{"compound": "TaReGe", "space_group": "P-62m", "method": "PET-OMat-S (machine-learned potential)", "shear modulus (VRH average) [GPa]": 75.64, "aggregate Young's modulus Y (VRH) [GPa]": 204.3, "elastic modulus C11 [GPa]": 342.8, "elastic modulus C12 [GPa]": 175.2, "elastic modulus C13 [GPa]": 202.8, "elastic modulus C33 [GPa]": 234.7}